DFT results

At the DFT (PBEsol) level, the (10-10) surface of LiIO3 in P63 (18.7 Å film) shows an E_vac − E_VBM of 6.50 eV.
According to PET-OMat-S (machine-learned potential), RbCdSbBr₃Cl₃ in P1 has a polycrystalline transverse sound velocity of 1.109 km s⁻¹ and a Debye temperature (elastic) of 111.3 K.
According to AM05+U, BeZn3Se4 in P-43m has a bulk modulus B_0 of 66 GPa.
According to rev-vdW-DF2, a neutral H interstitial in Ba2CoSi2O7 in C2/c (24-atom cell) has a calculated E_gap (HOMO-LUMO) of 0.031 eV.
At the DFT (PBEsol) level, a neutral Au vacancy in Ni₂AuGa in P4/mmm (32-atom supercell, referenced to the pure elements) shows an E_f of 1.75 eV.
At the r²SCAN+rVV10+SOC level, the (001) facet of CaPtH₄ in Immm (10.2 Å thick) shows a surface energy γ of 0.35 J/m².
At the HSE06 hybrid DFT level, a neutral Se vacancy in a sheet of Hf₂TaSe₆ (simulation box of 36 atoms) (remark: doubtful: the average over energy may be far from the value at the Fermi level itself, and can even change the other way) shows a DOS within ~0.4 eV of E_F of 0.348 states/eV per atom.
According to HISS, ordered TiFeRhGa₀.₅Al₀.₅ in P-4m2 has a calculated widest gap in the density of states around E_F of 1.598 eV and a calculated E_gap (HOMO-LUMO) of 1.598 eV.
At the SCAN+rVV10 level, Ta₅VPt₂ in P-4m2 (remark: doubtful: it includes the strain energy of another functional's geometry) shows an energy relative to the composition-weighted average of V₃Pt and Ta₃Pt in their Pm-3n forms of 9.599 meV atom⁻¹.
At the vdW-DF2 level, a neutral Ti vacancy (site 3 of 3) in TiCu₂Al in P4mm (simulation box of 48 atoms) shows a DOS within ~0.4 eV of E_F of 0.570 states/eV per atom.
At the r2SCAN meta-GGA level, the (10-10) facet of MgScCu₂ in P6₃/mmc (3.8 Å thick) shows a surface energy γ of 1.68 J/m².
At the SG4 level, Sc₃Hf₂ZrN₆ in C2/m shows a DOS within ~0.4 eV of E_F of 0.235 states/eV per atom.
At the DFT-LDA level, a Sb atom occupying a Si lattice site (site 2 of 3) in Fe₁₁Si₅ in Pm-3m (20% Sb doping) shows a DOS within ~0.4 eV of E_F of 0.925 states/eV per atom, a near-E_F spin polarization of 12.34 %, a total spin magnetic moment of the cell of 12.54 μ_B and a maximum site-projected spin moment of 2.493 μ_B.
At the SCAN+rVV10 level, chromium thiophosphate (CrPS₄) in C2/m shows a formation enthalpy of -0.69 eV atom⁻¹.
At the OFR2 level, a neutral Y vacancy in YPd₅Te in P4/mmm (28-atom supercell, referenced to the pure elements) (remark: doubtful: it includes the strain energy of another functional's geometry) shows an E_f of 4.76 eV.
According to HSE06 hybrid DFT, the (110) facet of Ca₅ZnIn₄ in P4/mmm (5.3 Å thick) has a calculated electronic band gap of 0.00 eV.
According to BEEF-vdW, a neutral Ba vacancy in ordered BaCu₂Sn₀.₅Ge₁.₅ in P-4m2 (30-atom supercell, referenced to the pure elements) (remark: doubtful: it includes the strain energy of another functional's geometry) has an E_f of 3.14 eV.
According to DFT (PBEsol), the (100) surface of Cr2As in P4/nmm (7.0 Å film) has an average nearest-neighbor distance of 2.361 angstrom, a distance between the top and bottom atomic planes of the slab of 5.785 angstrom and a separation of the closest pair of atoms of 2.249 angstrom.
At the r2SCAN meta-GGA level, EuCa₂SnPb₃ in C2/c shows a DOS within ~0.4 eV of E_F of 0.768 states/eV per atom, a near-E_F spin polarization of 44.80 %, a maximum site-projected spin moment of 6.998 μ_B and an energy relative to the composition-weighted average of EuCa₂Sn₄ and EuCa₂Pb₄ in their Immm forms of 1.700 meV atom⁻¹.
According to HSE06 hybrid DFT, La₃YNi₄O₁₀ in Pm has an atomic volume of 12.7 Å^3/atom.
At the r²SCAN+D3(BJ) level, PtV2Se6 in C2/m shows a formation enthalpy of -0.68 eV atom⁻¹.
According to r2SCAN meta-GGA, a neutral Y vacancy (14-fold site) in Y₃Sb in P1 (32-site supercell, μ_Y at the Y-rich limit) has an E_f of 2.25 eV.
At the PET-OMat-S (machine-learned potential) level, VPt₈ in I4/mmm shows a wavenumber of the lowest-lying optical phonon at the Brillouin zone centre (negative if imaginary) of 88.74 cm⁻¹.
According to HSE12s, Sc2FeSiGe in C2/m has a calculated electronic band gap of 0.00 eV.
At the r2SCAN meta-GGA level, neutral antisite Ga on the In sublattice (next to 1 N) in ordered In₁.₅Ga₁.₅N₂As in Cm (36-atom supercell, referenced to the pure elements) shows an E_f of -0.95 eV.
At the r2SCAN meta-GGA level, a La atom occupying an Y lattice site in Y₂CuSe in R-3m (substitution level 1/14) shows a unit cell dimension a of 3.955 angstrom, a cell parameter along the c axis of 21.34 angstrom, an average distance from the dopant site to its 6 nearest neighbors of 2.991 angstrom and a volume change per atom of 1.244 %.
At the r2SCAN meta-GGA level, Ta₅Nb₂Ni₆ in R-3m shows a unit cell dimension a of 4.893 angstrom, a cell parameter along the c axis of 26.82 angstrom, a theoretical density of 12.92 g/cm³, an average nearest-neighbor distance of 2.563 angstrom and a separation of the closest pair of atoms of 2.406 angstrom.
According to DFT (PBEsol), NbCo₃NiAg in R3m has an atomic volume of 12.2 Å^3/atom.
According to r2SCAN meta-GGA, an Al atom occupying a Ga lattice site in Ni₂GaGeO₆ in R3 (substitution level 1/4) has a DOS within ~0.4 eV of E_F of 0.215 states/eV per atom, a near-E_F spin polarization of 99.77 %, a total spin magnetic moment of the cell of 12 μ_B and a maximum site-projected spin moment of 1.376 μ_B.
According to SevenNet-l3i5 (machine-learned potential), BaMg₂P₂O₈ in R-3 has a second-order elastic constant C44 of 39.41 GPa and a Voigt-Reuss-Hill Poisson ratio ν_VRH of 0.223.
According to r²SCAN+D3(BJ), the (001) facet of Hf₅Bi₄ in I4/m (5.7 Å thick) has a surface energy γ of 1.37 J/m².
At the HSE06 hybrid DFT level, the (100) facet of copper indium sulfide (CuInS₂) in Pnma (12.8 Å thick) shows a conduction band minimum below the vacuum level of 4.65 eV. Experimentally, CuInS2 (chalcopyrite, I-42d) has an electron affinity of 4.04 eV.